Simulation summary

## TiN (Fm-3m, no. 225), random distribution of O on the N sublattice, 12.0 per 100 lattice sites, or 24% of the N sites
LDA on PBEsol geometries results
N(EF): 0.45 states/(eV atom)

## Mo (Im-3m, no. 229), free-standing (100) slab, 1.42 nm thick,, 9 atomic layers
PBEsol on rescaled r2SCAN geometries results
N(EF): 0.882 states/(eV atom)

## Ir (Fm-3m, no. 225), random distribution of P on the Ir sublattice, 5.8 per 100 lattice sites
LDA on PBEsol geometries results
N(EF): 0.91 states/(eV atom)

## Ta2N (P-3m1, no. 164), random distribution of S on the N sublattice, 12.1 per 100 lattice sites, or 36% of the N sites
LDA on PBEsol geometries results
N(EF): 0.50 states/(eV atom)